α-cristobalite SiO2(101) with 2.4 OSiMe3 and 2.4 OH per nm², band of the Si-O stretch of OH bonded to Si (mixed with the motion of the slab's own bonds; 4 modes per cell), 1.6 nm² cell / r2SCAN+rVV10 (remark: not checked against measurements; one of several forms of this termination) / IR intensity per cell from the dynamic dipole normal to the surface: 48 km/mol
(0001) surface of β-Si3N4 bearing 6.0 NH2 and 6.0 NH per square nanometer, band of the symmetric N-H stretch of weakly hydrogen-bonded NH2 bonded to Si (one mode per cell) at the reacting site after the step N-H* + SiMe3Cl → N-SiMe3* + HCl, cell area 1.5 nm² / DFT (PBEsol) (remark: not checked against measurements; the product may have lower forms; rough, from few k-points) / infrared intensity per cell, sum of the two in-plane polarizations: 210 km/mol
H-terminated Si(100)-(2×1) (one H per dimer atom), band of the wag of CH2 bonded to C and Si (mixed with the rock of CH3 bonded to C; one mode per cell) at the reacting site after the step Si-H* + Si(nPr)(OMe)3 → Si-Si(nPr)(OMe)2* + MeOH, cell area 1.2 nm² / rev-vdW-DF2 (remark: not checked against measurements; the product may have lower forms) / IR intensity per cell from the dynamic dipole normal to the surface: 0.0 km/mol
AlN(0001), with NH2 on three in four of the top Al atoms and NH3 on the rest, band of the torsion of NH3 bonded to Al (mixed with the motion of the slab's own bonds; one mode per cell), 1.0 nm² cell / DFT (PBEsol) (remark: not checked against measurements; the slab has an unscreened polarization field) / IR intensity per cell from the dynamic dipole normal to the surface: 9.9 km/mol